Crystal, Space group, System, Theory, Remark, Computed energy gap [eV], lab value
InSe2, No. 12, "atomically thin sheet, 3 layers", DFT-LDA, doubtful: the gap is so narrow that the bands may be crossed or inverted, 0.10, -
Mn2LaGeSi(100) surface, No. 107, 6.0 Å film, HSE06 hybrid DFT, -, 0.00, -
NaSrBi, P-62m, "(10-10) surface, 14.4 Å film", HSE06 hybrid DFT, -, 0.67, -
hcp Au, P63/mmc, "(11-20) surface, 8.5 Å film", BLYP, -, 0.00, "bulk Au (Fm-3m): band gap 0 eV (a metal, no gap)"